First-principles data

Nb5W4Mn in P4/mmm, tetragonal was studied in r2SCAN, where its DOS at EF with SOC equals 0.61 per eV per atom and its spin-orbit-corrected cohesive energy E_coh equals 6.53 eV atom⁻¹.
ScZrV2O6 in P1 was studied in r2SCAN+U, where its C24 equals 7.0 GPa, its C25 equals -3.6 GPa, its C26 equals -0.4 GPa, its C34 equals -5.4 GPa, its C35 equals -2.4 GPa and its C36 equals 0.4 GPa.
C18H14ClNO3 in P21 was studied in r2SCAN+rVV10, where its volume equals 9.7 Å3/atom.
Within r2SCAN, BaPdRhO6 in P312, trigonal is found to have an avg. Bader vol. (Ba) of 25.9 Å3, an avg. Bader vol. (Pd) of 10.9 Å3, an avg. Bader vol. (Rh) of 10.0 Å3 and an avg. Bader vol. (O) of 14.6 Å3.